compound, symmetry, system, method, result
double perovskite Ba2YSbO6, Fm-3m, holes, HSE06 with spin–orbit coupling, highest power factor over relaxation time (300 K) 34 ×10¹⁰ W/(m K² s); highest power factor over relaxation time (600 K) 60 ×10¹⁰ W/(m K² s); highest power factor over relaxation time (900 K) 70 ×10¹⁰ W/(m K² s)
LaCoC2, "Cc, no. 9", -, HSE06 with spin–orbit coupling, undoped Seebeck coefficient with scattering by density of states (300 K) -382 μV/K; undoped Seebeck coefficient with scattering by density of states (600 K) -174 μV/K; undoped Seebeck coefficient with scattering by density of states (900 K) -97 μV/K